Calculated properties

NaHg₂GaS₄ (No. 121) ((001) plane strained biaxially by +1.5%) was studied in SOGGA, where its computed lowest direct band-gap energy E_dir equals 0.687 eV.
C₁₆H₈N₂ (No. 2) (at 1.5 gigapascals) was studied in TASK, where its computed lowest direct band-gap energy E_dir equals 1.775 eV.
Within DFT-HSE06, ZnSnSCl₂ (No. 63) (+1.6% strain along [001], no Poisson relaxation) is found to have a computed lowest direct band-gap energy E_dir of 3.398 eV.
Within DFT-HSE06, BiAlO₃ (No. 11) is found to have a computed lowest direct band-gap energy E_dir of 3.968 eV, an isotropic shear modulus μ (Hill approximation) of 44.17 GPa, a modulus of elasticity (Hill average) of 110.1 GPa, a ν_VRH of 0.246, a longitudinal wave velocity of the polycrystalline aggregate of 4.282 km s⁻¹ and a polycrystalline transverse sound velocity of 2.484 km s⁻¹.
Cd₄Sn₄PNAs₆ (No. 1) (constrained to the Zn₄Sn₄PNAs₆ lattice) was studied in DFT-HSE06 (remark: doubtful: the k-points may have missed a band edge, or a crossing of bands), where its computed lowest direct band-gap energy E_dir equals 0.243 eV.
Within TASK, GaAlPAs (No. 25) ((100) plane strained biaxially by +0.75%) is found to have a computed lowest direct band-gap energy E_dir of 2.364 eV.
Within DFT (LDA), SnZn3S2Se2 (Cmm2) is found to have a computed lowest direct band-gap energy E_dir of 1.472 eV.
Within HISS+SOC, CdHg3Te4 (I-42m) (-2% biaxial strain in the (100) plane) is found to have a computed lowest direct band-gap energy E_dir of 0.331 eV, a ΔE vs. the undeformed cell of 4.708 meV atom⁻¹ and a mean in-plane stress (negative in compression) of -1.070 GPa.
Within GW (G0W0@HSE06), K₂Pt₄SeS₅ (No. 8) is found to have a computed lowest direct band-gap energy E_dir of 2.440 eV.
Within r2SCAN-L, BaSc₂B₂O₇ (No. 63) is found to have a computed lowest direct band-gap energy E_dir of 5.035 eV.
B6NP5 (Pmm2) (+1.5% biaxial strain in the (001) plane) was studied in DD-RSH-CAM, where its computed lowest direct band-gap energy E_dir equals 1.628 eV and its median of the energy distribution of optical transitions equals 7.110 eV.
Within DFT-PBEsol, Ca₆HfS₈ (No. 225) (uniaxial strain ε = +1.5% along [111]) is found to have a computed lowest direct band-gap energy E_dir of 2.078 eV.
Mg4CdHgSn2Se8 (Pm) was studied in HSE12, where its computed lowest direct band-gap energy E_dir equals 2.241 eV.
Within GW (G0W0@r2SCAN), Sr₂Sc₂Se₅ (No. 46) is found to have a computed lowest direct band-gap energy E_dir of 2.797 eV.
Mg₃STe₂ (No. 44) was studied in DFT-r2SCAN, where its computed lowest direct band-gap energy E_dir equals 2.702 eV.
Mg₃Zn₂STe₄ (No. 160) (constrained to the Cd₃Zn₂STe₄ lattice) was studied in DFT-HSE06, where its computed lowest direct band-gap energy E_dir equals 1.619 eV.